DFT (r2SCAN) predicts that Ta3Ag (Pm-3n) has a bulk modulus of 196 GPa.
PBE0-1/3+SOC predicts that BaPb3F8 (Pm-3m) has a bulk modulus of 70 GPa.
DFT (r2SCAN) gives Nb3Co2Cu (P-3m1) (under uniaxial strain of +2% in the [11-20] direction, other dimensions fixed) a mean distance to the nearest neighbour of 2.553 Å, a shortest distance from Cu to its first shell of neighbours of 2.671 Å and a longest distance from Cu to its first shell of neighbours of 2.907 Å.
hybrid DFT (HSE06) predicts that Mg3Ru (P6_3/mmc) has a lowest optical phonon at the zone centre (negative if imaginary) of 62.46 cm⁻¹.
DFT (r2SCAN) gives AuZn2AlTe4 (I-42m) (remark: doubtful) a static dielectric constant of 11.7.
hybrid DFT (HSE06) gives B2 RuHf a density of states within about 0.4 eV of the Fermi level of 0.142 states/eV per atom.
DFT (LDA) gives Zn2ScSn (P4/mmm) (remark: without LO-TO splitting) a highest zone-center phonon frequency of 267 cm⁻¹.
HSE03 predicts that FePt2Ni (P4/mmm) (+1% biaxial strain in (001), no Poisson relaxation) has a lowest optical phonon at the zone centre (negative if imaginary) of 102.6 cm⁻¹.